At the PBEsol level, the (100) surface of CoCrAs2 (Pmn21) (3.5 Å film) shows a specific surface energy of 1.0 J/m^2. At the SevenNet-0 (machine-learned potential) level, the (101) surface of Sc5In4Ga (P4/mmm) (9.4 Å film) shows a specific surface energy of 1.2 J/m^2. According to PBEsol, the (11-20) CoCu3 surface (P-6m2, no. 187) (6.2 Å film) has a specific surface energy of 2.1 J/m^2. At the PET-MAD-S 1.6 (machine-learned potential) level, the (100) NaMg2AlS4 surface (I-42m, no. 121) (9.0 Å film) shows a specific surface energy of 0.8 J/m^2. At the HSE06 level, the (11-20) NaLuSe2 surface (R-3m, no. 166) (10.0 Å film) shows a specific surface energy of 0.8 J/m^2. According to HISS, the (11-20) SrAg2Te2 surface (P-3m1, no. 164) (11.6 Å film) (remark: doubtful: it includes the strain energy of another functional's geometry) has a specific surface energy of 0.4 J/m^2. At the AM05 level, the (101) BaMg2Bi2 surface (I4/mmm, no. 139) (17.6 Å film) (remark: doubtful: it includes the strain energy of another functional's geometry) shows a specific surface energy of 0.5 J/m^2. According to MACE-MPA-0 (machine-learned potential), the (010) Sc5PS4 surface (Immm, no. 71) (10.3 Å film) has a specific surface energy of 0.6 J/m^2. At the GAM level, the (11-20) SrIrNiZn surface (R3m, no. 160) (4.2 Å film) (remark: doubtful: it includes the strain energy of another functional's geometry) shows a specific surface energy of 1.0 J/m^2. According to AM05, the (110) TiAuAl surface (I4mm, no. 107) (10.4 Å film) (remark: doubtful: it includes the strain energy of another functional's geometry) has a specific surface energy of 1.7 J/m^2. At the PBEsol level, the (11-20) Ti2InS surface (R3m, no. 160) (10.0 Å film) shows a specific surface energy of 1.4 J/m^2. According to vdW-DF-C09, the (110) Ta3Ru2Al surface (P4/mmm, no. 123) (4.2 Å film) (remark: doubtful: it includes the strain energy of another functional's geometry) has a specific surface energy of 2.8 J/m^2.